First-principles data

vanadium boride (V2B3) (space group Cmcm), +1% equibiaxial strain in (001) by MACE-MPA-0 (machine-learned potential) → minimum optical phonon frequency ω_min at the Γ point (imaginary modes negative) 163.0 cm^-1
Ba6SSe3Te2 (space group C2/m) by r2SCAN+SOC → formation energy per atom -2.28 eV/atom